Calculations on an interstitial H atom adjacent to Ga substituting for Sn in rutile SnO₂ (charge +1, spin 1/2, about C1 symmetry, nucleus: Sn with 6 O at 2.02 to 2.18 Å, 2.18 Å from the atom with the most spin) with DD-PBE0 on HSE06 geometries (remark: the isotropic part lacks core polarization) yield an isotropic ¹¹⁹Sn hyperfine coupling constant A_iso of 109 MHz and an anisotropic part (A∥ − a)/2 of the ¹¹⁹Sn hyperfine interaction of 5.96 MHz.